Simulation summary

At the PBEsol level, diffusion of the interstitial O along the coincidence interface of RuAl(110) with Ta-terminated WC-type TaN(0001) (6:10 lattice match, 24.7° rotation, strains of 1.6% and -0.5% in TaN) (remark: the same calculation in r2SCAN missed its lab check; an idealized interface) shows a defect formation energy at the boundary minus that of the same defect in bulk RuAl of -1.88 eV.